Calculated properties

tetragonal CsFeTe₂ (I4̄m2) by r2SCAN+rVV10 => volumetric mass density 5.26 g/cm3, decomposition energy ΔEd (compound minus competing phases) 80 meV atom⁻¹, cohesive energy Ec 3.26 eV per atom
orthorhombic K₃OCl (Pnma) by DFT-PBE => volumetric mass density 2.01 g/cm3, decomposition energy ΔEd (compound minus competing phases) -2 meV atom⁻¹, cohesive energy Ec 2.84 eV per atom
KBiF4 (P4/mmm) by DFT (r2SCAN) => volumetric mass density 5.48 g/cm3, decomposition energy ΔEd (compound minus competing phases) 23 meV atom⁻¹, cohesive energy Ec 3.88 eV per atom
hexagonal Mg₅Ag (P6̄2m), no spin by DFT (r2SCAN) => volumetric mass density 3.08 g/cm3, cohesive energy Ec 1.97 eV per atom, total DOS at the Fermi energy 0.26 per eV per atom
tetragonal Lu₂ScTl₃ (P4/mmm) by DFT (r2SCAN) => volumetric mass density 11.41 g/cm3, decomposition energy ΔEd (compound minus competing phases) 16 meV atom⁻¹, cohesive energy Ec 3.48 eV per atom, total DOS at the Fermi energy 0.58 per eV per atom
orthorhombic CaTeO₄ (Pbcn) by DFT (r2SCAN) => volumetric mass density 4.63 g/cm3, decomposition energy ΔEd (compound minus competing phases) -49 meV atom⁻¹, cohesive energy Ec 4.58 eV per atom
cubic Tl₂NiPdF₆ (Fm3̄m) by r2SCAN+U => volumetric mass density 7.75 g/cm3, decomposition energy ΔEd (compound minus competing phases) 0 meV atom⁻¹
orthorhombic Sr₂CuFeO₄ (Fmmm) by DFT-PBE => volumetric mass density 5.25 g/cm3, decomposition energy ΔEd (compound minus competing phases) 76 meV atom⁻¹, cohesive energy Ec 4.91 eV per atom